orthorhombic HfSc$_{2}$N$_{3}$ [Immm] by r2SCAN meta-GGA → absolute reflectance anisotropy between polarizations at 633 nm 6 points, red-green coordinate a* minus yellow-blue coordinate b* 67.2
cubic VSrO$_{3}$ by r2SCAN meta-GGA → absolute reflectance anisotropy between polarizations at 633 nm 0 points, average interband ε$_{2}$ from 800 to 2500 nm 0.143, average C$_{abs}$/V of a small sphere in water (λ = 700–1350 nm) 21.7 μm² per μm³, average C$_{abs}$/V of a small sphere in water (λ = 400–700 nm) 3.0 μm² per μm³
hexagonal SmTaN2 [P63/mmc] by r2SCAN meta-GGA → absolute reflectance anisotropy between polarizations at 633 nm 6 points, average interband ε$_{2}$ from 800 to 2500 nm 13.5, average C$_{abs}$/V of a small sphere in water (λ = 700–1350 nm) 3.06 μm² per μm³, average C$_{abs}$/V of a small sphere in water (λ = 400–700 nm) 17.8 μm² per μm³
cubic BaNaB$_{12}$ [Fm$\bar{3}$m] by r2SCAN meta-GGA → absolute reflectance anisotropy between polarizations at 633 nm 0 points, average interband ε$_{2}$ from 800 to 2500 nm 6.6, average C$_{abs}$/V of a small sphere in water (λ = 700–1350 nm) 25.3 μm² per μm³, average C$_{abs}$/V of a small sphere in water (λ = 400–700 nm) 4.7 μm² per μm³
orthorhombic ZrSc$_{2}$N$_{3}$ [Immm] by r2SCAN meta-GGA → absolute reflectance anisotropy between polarizations at 633 nm 24 points, average interband ε$_{2}$ from 800 to 2500 nm 0.8, average C$_{abs}$/V of a small sphere in water (λ = 700–1350 nm) 31.78 μm² per μm³, average C$_{abs}$/V of a small sphere in water (λ = 400–700 nm) 13.0 μm² per μm³
tetragonal LaCa$_{4}$Te$_{5}$ [I4/m] by r2SCAN meta-GGA → absolute reflectance anisotropy between polarizations at 633 nm 1 points, average interband ε$_{2}$ from 800 to 2500 nm 1.4, average C$_{abs}$/V of a small sphere in water (λ = 700–1350 nm) 6.2 μm² per μm³, average C$_{abs}$/V of a small sphere in water (λ = 400–700 nm) 1.8 μm² per μm³
monoclinic NbRuSr$_{2}$O$_{6}$ [P2$_{1}$/c], wavelength: 633, thickness: 10 by r2SCAN meta-GGA → absolute reflectance anisotropy between polarizations at 633 nm 1 points, average C$_{abs}$/V of a small sphere in water (λ = 400–700 nm) 11.3 μm² per μm³, average C$_{abs}$/V of a small sphere in water (λ = 700–1350 nm) 0.78 μm² per μm³, average interband ε$_{2}$ from 800 to 2500 nm 0.2
2H-NbS2 [P63/mmc] by r2SCAN meta-GGA → absolute reflectance anisotropy between polarizations at 633 nm 10 points
Ca2YSe3 [P-3m1] by r2SCAN+rVV10 → absolute reflectance anisotropy between polarizations at 633 nm 16 points
Sr4Nb5O15 [C2/m] by r2SCAN+rVV10 → absolute reflectance anisotropy between polarizations at 633 nm 3 points
monoclinic Bi$_{2}$K$_{5}$Sb$_{2}$ [C2/m], wavelength: 633, thickness: 10 by r2SCAN meta-GGA → absolute reflectance anisotropy between polarizations at 633 nm 31 points
tetragonal Cu$_{5}$S$_{4}$ [I$\bar{4}$2m] by r2SCAN+rVV10 → absolute reflectance anisotropy between polarizations at 633 nm 6 points
triclinic Zr$_{7}$N$_{8}$ [P$\bar{1}$] by r2SCAN meta-GGA → absolute reflectance anisotropy between polarizations at 633 nm 10 points, average interband ε$_{2}$ from 800 to 2500 nm 20.3, average C$_{abs}$/V of a small sphere in water (λ = 700–1350 nm) 6.9 μm² per μm³, average C$_{abs}$/V of a small sphere in water (λ = 400–700 nm) 32.9 μm² per μm³
cubic HgCs$_{2}$SbBr$_{6}$ [Fm$\bar{3}$m], wavelength: 633, thickness: 10 by r2SCAN+rVV10 → absolute reflectance anisotropy between polarizations at 633 nm 0 points
NaSc2S3 [P-3m1] by r2SCAN meta-GGA → absolute reflectance anisotropy between polarizations at 633 nm 2 points, average interband ε$_{2}$ from 800 to 2500 nm 4.6, average C$_{abs}$/V of a small sphere in water (λ = 700–1350 nm) 20.9 μm² per μm³, average C$_{abs}$/V of a small sphere in water (λ = 400–700 nm) 7.7 μm² per μm³
orthorhombic Y$_{4}$Sb$_{3}$Te [Pmmm] by r2SCAN+rVV10 → absolute reflectance anisotropy between polarizations at 633 nm 2 points, red-green coordinate a* minus yellow-blue coordinate b* -2.2
tetragonal Cu$_{2}$BaKTe$_{4}$ [I4mm] by r2SCAN+rVV10 → absolute reflectance anisotropy between polarizations at 633 nm 22 points, red-green coordinate a* minus yellow-blue coordinate b* 41.9
monoclinic La$_{4}$GeSbTe$_{2}$ [P2/m], wavelength: 633, thickness: 10 by DFT (PBEsol) → absolute reflectance anisotropy between polarizations at 633 nm 4 points, red-green coordinate a* minus yellow-blue coordinate b* -2.9
monoclinic La$_{4}$B$_{2}$N$_{5}$ [C2/m] by r2SCAN meta-GGA → absolute reflectance anisotropy between polarizations at 633 nm 9 points
orthorhombic ZrSeBr [Pmmn] by r2SCAN meta-GGA → absolute reflectance anisotropy between polarizations at 633 nm 20 points
cubic Al$_{5}$CdO$_{8}$ [F$\bar{4}$3m] by r2SCAN meta-GGA → absolute reflectance anisotropy between polarizations at 633 nm 0 points, red-green coordinate a* minus yellow-blue coordinate b* 15.9
orthorhombic Bi$_{2}$Ca$_{3}$O$_{7}$ [Cmc2$_{1}$] by r2SCAN meta-GGA → absolute reflectance anisotropy between polarizations at 633 nm 7 points, average interband ε$_{2}$ from 800 to 2500 nm 3.4, average C$_{abs}$/V of a small sphere in water (λ = 700–1350 nm) 14.4 μm² per μm³, average C$_{abs}$/V of a small sphere in water (λ = 400–700 nm) 5.1 μm² per μm³
tetragonal TiSc$_{2}$N$_{3}$ [I4/mmm] by r2SCAN+rVV10 → absolute reflectance anisotropy between polarizations at 633 nm 1 points
NaWO3 [Pm-3m] by r2SCAN meta-GGA → absolute reflectance anisotropy between polarizations at 633 nm 0 points, average interband ε$_{2}$ from 800 to 2500 nm 0.8, average C$_{abs}$/V of a small sphere in water (λ = 700–1350 nm) 4.6 μm² per μm³, average C$_{abs}$/V of a small sphere in water (λ = 400–700 nm) 54.8 μm² per μm³
monoclinic Y$_{5}$Se$_{7}$ [C2/m] by r2SCAN+rVV10 → absolute reflectance anisotropy between polarizations at 633 nm 6 points, average interband ε$_{2}$ from 800 to 2500 nm 3.6, average C$_{abs}$/V of a small sphere in water (λ = 700–1350 nm) 7.1 μm² per μm³, average C$_{abs}$/V of a small sphere in water (λ = 400–700 nm) 1.9 μm² per μm³
orthorhombic CuS [Cmcm] by r2SCAN+rVV10 → absolute reflectance anisotropy between polarizations at 633 nm 26 points
orthorhombic AuGeTe [Pmn2$_{1}$] by r2SCAN meta-GGA → absolute reflectance anisotropy between polarizations at 633 nm 1 points
tetragonal Bi2IrO6 [P42/mnm] by r2SCAN meta-GGA → absolute reflectance anisotropy between polarizations at 633 nm 6 points, average interband ε$_{2}$ from 800 to 2500 nm 17.1, average C$_{abs}$/V of a small sphere in water (λ = 700–1350 nm) 16.3 μm² per μm³, average C$_{abs}$/V of a small sphere in water (λ = 400–700 nm) 14.5 μm² per μm³
hexagonal MoNbSe$_{4}$ [P$\bar{6}$m2] by r2SCAN meta-GGA → absolute reflectance anisotropy between polarizations at 633 nm 7 points